Relaxed structures from a DFT study of a 6-layer stack of WS2 in AbA BcB CaC AbA BcB AbA stacking; sites lettered from the bottom, anions in capitals

They can include metastable forms, forms that only their symmetry keeps from distorting, and reference structures, such as a clean host or a free molecule. Many lattices were held, and may come from another functional.

A free-standing sheet (12 S and 6 W atoms), relaxed in r2SCAN+rVV10:
18
Lattice="2.7482 -1.5867 0 2.7482 1.5867 0 0 0 49" pbc="T T F"
S 0 0 7.303
W 1.832 0 8.868
S 0 0 10.433
S 1.832 0 13.563
W 3.664 0 15.127
S 1.832 0 16.692
S 3.664 0 19.812
W 0 0 21.376
S 3.664 0 22.941
S 0 0 26.059
W 1.832 0 27.623
S 0 0 29.188
S 1.832 0 32.308
W 3.664 0 33.872
S 1.832 0 35.437
S 0 0 38.568
W 1.832 0 40.133
S 0 0 41.697

A free-standing sheet (12 S and 6 W atoms), relaxed in rev-vdW-DF2:
18
Lattice="2.7455 -1.5851 0 2.7455 1.5851 0 0 0 49" pbc="T T F"
S 0 0 7.397
W 1.83 0 8.976
S 0 0 10.555
S 1.83 0 13.607
W 3.661 0 15.186
S 1.83 0 16.766
S 3.661 0 19.816
W 0 0 21.395
S 3.661 0 22.975
S 0 0 26.026
W 1.83 0 27.604
S 0 0 29.184
S 1.83 0 32.235
W 3.661 0 33.814
S 1.83 0 35.393
S 0 0 38.444
W 1.83 0 40.024
S 0 0 41.602

A free-standing sheet (12 S and 6 W atoms), relaxed in optB86b-vdW:
18
Lattice="2.7439 -1.5842 0 2.7439 1.5842 0 0 0 49" pbc="T T F"
S 0 0 7.356
W 1.829 0 8.935
S 0 0 10.515
S 1.829 0 13.582
W 3.659 0 15.162
S 1.829 0 16.742
S 3.659 0 19.808
W 0 0 21.387
S 3.659 0 22.968
S 0 0 26.033
W 1.829 0 27.612
S 0 0 29.193
S 1.829 0 32.258
W 3.659 0 33.838
S 1.829 0 35.418
S 0 0 38.484
W 1.829 0 40.065
S 0 0 41.644

A free-standing sheet (12 S and 6 W atoms), relaxed in LDA:
18
Lattice="2.7114 -1.5654 0 2.7114 1.5654 0 0 0 49" pbc="T T F"
S 0 0 7.76
W 1.808 0 9.325
S 0 0 10.891
S 1.808 0 13.825
W 3.615 0 15.39
S 1.808 0 16.957
S 3.615 0 19.897
W 0 0 21.463
S 3.615 0 23.029
S 0 0 25.971
W 1.808 0 27.536
S 0 0 29.103
S 1.808 0 32.044
W 3.615 0 33.609
S 1.808 0 35.175
S 0 0 38.109
W 1.808 0 39.676
S 0 0 41.24
